1. ScBr3 (0001) surface (space group #167): r2SCAN+rVV10 E_vac − E_VBM 7.19 eV
2. TlGeTe2 (space group P21/c), (110) surface: r²SCAN E_vac − E_VBM 4.54 eV